Si(100)-(2×1):Cl (one Cl per dimer atom) after exchange of 6.8 Cl per nm² for F, one impact of a neutral 25 eV Ar atom, at normal incidence onto a 0 K slab, aimed 0.1 Å from the highest Si, flight line 0.59 Å from F (1.5 Å above the top) and 0.10 Å from Si (at the top), depth below the top host atom, heights above it negative; r²SCAN molecular dynamics (remark: one trajectory, not a mean); PE gain (t = 374.2 fs): 9.94 eV